DFT results

Calculations on silver at the magnesium position in Cu1 Mg1 Y1 (C2/m) (1 out of 12) with DFT-HSE06 yield a DOS within ~0.4 eV of EF of 0.559 states/eV per atom.
With DFT-r2SCAN, we obtain for Nb3MoCu2Al6 (P3m1) a volume of 14.8 A^3/atom.
Calculations on Mo1 S2 Te2 W1 (Pm) with r2SCAN+D3(BJ) yield a formation enthalpy of -0.55 eV per atom.
With DFT-PBEsol, we obtain for the (010) facet of Ag1 Cu6 (Immm) (d_slab = 3.5 Å) a WF of 4.69 eV.